Computed values

* the gas-phase dissociation SO2Cl → SOCl + O: PBE0-D3(BJ)//ωB97X-D3(BJ) (remark: not checked against measurements) bond dissociation energy at 0 K 3.63 eV
* gas-phase dissociation CrO2Me2 → Cr(O)Me2 + O: B2GP-PLYP-D3(BJ)//ωB97X-D3(BJ) (remark: not checked against measurements; the double hybrid and the other functionals disagree; spin-contaminated) bond dissociation energy at 0 K 6.36 eV
* the gas-phase dissociation P(NMe2)2 → P(NMe2) + NMe2: ωB97M-V//ωB97X-D3(BJ) (remark: not checked against measurements) bond dissociation energy at 0 K 2.72 eV
* unimolecular decomposition of MnI(CO)2(g) to Mn(CO)2(g) and I(g): r2SCAN-D4//ωB97X-D3(BJ) (remark: not checked against measurements) bond dissociation energy at 0 K 2.58 eV
* gas-phase dissociation CMe → C + CH3: CCSD(T)//ωB97X-D3(BJ) (remark: not checked against measurements) bond dissociation energy at 0 K 3.62 eV
* gas-phase dissociation Si(NHtBu) → Si + NHtBu: PBE0-D3(BJ)//ωB97X-D3(BJ) (remark: not checked against measurements) bond dissociation energy at 0 K 4.14 eV
* cleavage of the AlO–OH bond in gas-phase AlO(OH): CCSD(T)//ωB97X-D3(BJ) (remark: not checked against measurements) bond dissociation energy at 0 K 4.86 eV
* the gas-phase dissociation GeH2Et2 → GeH2Et + C2H5: B2GP-PLYP-D3(BJ)//ωB97X-D3(BJ) (remark: not checked against measurements) bond dissociation energy at 0 K 3.17 eV
* gas-phase bond fission C2F4 → 2 CF2, parent molecule: tetrafluoroethylene: ωB97M-V//ωB97X-D3(BJ) (remark: not checked against measurements) bond dissociation energy at 0 K 2.80 eV
* the gas-phase dissociation SbH2(SiH3) → SbH(SiH3) + H: r2SCAN-D4//ωB97X-D3(BJ) (remark: not checked against measurements) bond dissociation energy at 0 K 2.70 eV
* cleavage of the Mg(O2CH)–O2CH bond in gas-phase Mg(O2CH)2: PBE0-D3(BJ)//ωB97X-D3(BJ) (remark: not checked against measurements) bond dissociation energy at 0 K 5.36 eV
* unimolecular decomposition of TiCl2Br2(g) to TiCl2Br(g) and Br(g): r2SCAN-D4//ωB97X-D3(BJ) (remark: not checked against measurements) bond dissociation energy at 0 K 3.52 eV
* cleavage of the Ru(CO)3(PH3)–CO bond in gas-phase Ru(CO)4(PH3): B2GP-PLYP-D3(BJ)//ωB97X-D3(BJ) (remark: not checked against measurements) bond dissociation energy at 0 K 1.44 eV
* gas-phase dissociation Hf(NMe2)3(OEt) → Hf(NMe2)2(OEt) + NMe2: PBE0-D3(BJ)//ωB97X-D3(BJ) (remark: not checked against measurements) bond dissociation energy at 0 K 3.90 eV
* unimolecular decomposition of CH2FCN(g) to CH2CN(g) and F(g), parent molecule: fluoroacetonitrile: r2SCAN-D4//ωB97X-D3(BJ) (remark: not checked against measurements) bond dissociation energy at 0 K 3.94 eV
* gas-phase dissociation GaH(OMe) → Ga(OMe) + H: CCSD(T)//ωB97X-D3(BJ) (remark: not checked against measurements) bond dissociation energy at 0 K 1.02 eV
* the gas-phase dissociation SiMe2(NMe2)2 → SiMe2(NMe2) + NMe2: r2SCAN-D4//ωB97X-D3(BJ) (remark: not checked against measurements) bond dissociation energy at 0 K 3.72 eV
* gas-phase dissociation Zr(NMe2)(OH)2 → Zr(NMe2)(OH) + OH: CCSD(T)//ωB97X-D3(BJ) (remark: not checked against measurements; a ground state's spin is unsure) bond dissociation energy at 0 K 5.76 eV
* gas-phase dissociation BH(OiPr) → B(OiPr) + H: ωB97M-V//ωB97X-D3(BJ) (remark: not checked against measurements) bond dissociation energy at 0 K 2.23 eV
* gas-phase dissociation BH2(OMe) → BH2 + OCH3: ωB97M-V//ωB97X-D3(BJ) (remark: not checked against measurements) bond dissociation energy at 0 K 6.01 eV
* the gas-phase dissociation C5F12 → CF3CFCF2CF2CF3 + F, parent molecule: perfluoropentane: r2SCAN-D4//ωB97X-D3(BJ) (remark: not checked against measurements) bond dissociation energy at 0 K 4.74 eV
* gas-phase dissociation iPrOH → CH3CHOH + CH3, parent molecule: isopropanol: ωB97M-V//ωB97X-D3(BJ) (remark: not checked against measurements) bond dissociation energy at 0 K 3.66 eV